DFT results

According to PET-MAD-S 1.6 (machine-learned potential), SbAs3S4Te2 (space group Cm) (remark: without LO-TO splitting) has a highest zone-center phonon of 366 cm-1.